Calculated properties

We ran r²SCAN on r²SCAN+rVV10 geometries on a Cl atom (bonded to Mo; one of 2 alike) of intact adsorbed MoO2Cl2 on AlN (0001) face with adsorbed fluorine (F/top-layer Al atomic ratio = 0.75) (θ = 1.00 nm⁻²) (remark: the slab has an unscreened polarization field; a bond of the surface opens) and found that its ground-state partial charge on Cl from Bader analysis is -0.30 e and its range of initial-state Cl 2p3/2 core-level shifts among like atoms (max − min) is 0.29 eV.
When the Cl_Se-V_Zn complex in zinc-blende ZnSe (No. 216) (charge -1, atom: Cl with 3 Zn at 2.47 to 2.48 Å, part of the defect) is calculated with DFT (r2SCAN), the ground-state q_Bader(Cl) is -0.64 e.
When a Cl atom (bonded to 2 Ga of the surface) of reacted SiMe3Cl (split into C3H9Si (on F) and Cl (on Ga)) on fluorinated β-Ga2O3(010), with 2.9 terminal F and 8.7 bridging F per nm² (coverage 0.73 per nm²) is calculated with r²SCAN on r²SCAN+rVV10 geometries (remark: the surface is metastable, as it has a lower form; other products may be lower), the ground-state partial charge on Cl from Bader analysis is -0.53 e, the net Bader charge of the core-ionized chlorine atom, core-hole charge included is 0.11 e and the change in adsorbate Bader electron population from the ground state to the core-hole state (overestimates electron transfer) is 0.34.
We ran r²SCAN on r²SCAN+rVV10 geometries on a Cl atom (in ClHOSn; bonded to Sn) of the adsorbed product of the step O-SnCl3* + H2O → O-SnCl2(OH)* + HCl (earlier: SnCl4 binds at O-H and loses Cl as HCl) on hydroxylated wurtzite ZnO(0001) surface with 5.6 OH per nm² in bridge sites (θ = 0.92 nm⁻²) (remark: the slab has an unscreened polarization field; the product may have lower forms; less sure, as electrons probably drifted into a level that the hole pulls down) and found that its net Bader charge of the core-ionized chlorine atom, core-hole charge included is 0.12 e and its change in adsorbate Bader electron population from the ground state to the core-hole state (overestimates electron transfer) is 0.33.